PET-MAD (a learned potential, unrelaxed) predicts that sample 4 of the a-Ti<sub>0.50</sub>(Si,Ge)0.50/Si<sub>0.5</sub>Ge<sub>0.5</sub> contact stack with Ga in place of Ge in the film (site 6, coordination shell of 7 Ti, 1 Ge and 1 Si) has a dopant segregation energy referenced to the bulk of 0.179 eV.
a tunnelling model on HSE06 + spin-orbit coupling gives Se for Si in the film (site 5, with 7 Ti and 1 Ge as neighbours) at a contact of amorphous Ti0.50(Si,Ge)0.50 on Si0.5Ge0.5, sample 21 a common logarithm of the specific contact resistance ρ<sub>c</sub> in Ω·cm² of -8.72.
PET-MAD (a learned potential) predicts that C hopping along O-Si⁴⁺-O in amorphous SiO2 with an oxygen vacancy (around 62: Si-O-Si 127° and 123°) has a hop reaction energy (E<sub>FS</sub> − E<sub>IS</sub>) of 0.468 eV and a migration energy of 1.40 eV.
PET-MAD (a learned potential, grain ang: 18, relaxed ang: 13) predicts that a Σ27(115) grain boundary in Cu with C in hole 1 and S for its roomy atom and its tight atom taken out has a grain boundary segregation energy per defect of -0.397 eV, a grain boundary energy of 0.775 J/m2 and an excess volume of 1.74 Å.
PET-MAD (a learned potential) gives O on Pd–Os–Pd(111) an oxygen adsorption energy (θ = 1/4 ML) of -1.91 eV, an oxygen adsorption energy for the coverage step from 1/4 to 1/2 ML of -1.24 eV, a differential O chemisorption energy (1/2 → 1 ML) of -0.11 eV and a perpendicular O vibrational frequency at 1/4 ML of 444 1/cm.
PET-MAD (a learned potential) predicts that the silicon jump from O to O past the Pt-substituted Si⁴⁺ site in model D of the Si(110)–SiO<sub>2</sub> interface (Si–O–Si bond angles 158° and 144° around site 29) has a formation energy with the atom's chemical potential taken in crystalline Si of -5.04 eV and a hop reaction energy (E<sub>FS</sub> − E<sub>IS</sub>) of 4.63 eV.
PET-MAD (a learned potential) predicts that S hopping along O-Si⁴⁺-O at a Si(001)/SiO2 interface, model B (around 15: Si-O-Si 143° and 135°) at -1.5% strain with charge +1 has a hop reaction energy (E<sub>FS</sub> − E<sub>IS</sub>) of 1.10 eV and a migration energy of 1.26 eV.
PET-MAD (a learned potential) gives a Σ3 (111) twin boundary in rhodium with sulfur replacing one host atom at the spacious site and fluorine replacing one at the crowded site per 2 boundary unit cells a grain boundary segregation energy per defect of -1.31 eV, a grain boundary energy of -3.30 J/m2 and an excess volume of 2.06 Å.